Simulation summary

Task: estimate the PBEsol on HSE06 geometries result for a vacancy of O next to a vacancy of O in hexagonal La2O3 (P-3m1) (charge -3, spin 3/2, on the O site with 4 La at a mean 2.39 Å and the O site with 4 La at a mean 2.39 Å, about C2h symmetry) (remark: the ground state is unsure).
Answer: total net spin on lanthanum atoms 2.05 electrons and total net spin on oxygen atoms 0.95 electrons